First-principles data

DFT (PBEsol) predicts that Zn17Lu2 (R-3m) ((0001) in-plane biaxial strain of +0.8%) has a calculated band gap of 0.00 eV.